Li2CuSn in No. 216 was studied in PET-OMAD-S (machine-learned potential) (remark: without LO-TO splitting), where its highest optical phonon frequency at Γ equals 381 1/cm. Cu3In2GaO6 in No. 12 was studied in WC, where its CuGaO2–CuInO2 mixing energy (R-3m endmembers as reference) equals 13.43 meV per atom. Pt2Al3 in No. 164 (+3% (0001) biaxial strain, out-of-plane dimension fixed) was studied in MEAM (force field), where its E(ε) − E(0) equals 32.73 meV per atom and its avg. in-plane stress (+ = tension) equals 9.913 GPa. half-Heusler ZrNiGe was studied in DFT (PBEsol), where its ρ_calc equals 7.495 g cm⁻³, its mean distance to the closest neighbouring atom equals 2.521 Å, its cell length a equals 5.821 Å and its ⟨d_NN⟩ (Zr site, 4-fold coordination) equals 2.521 Å.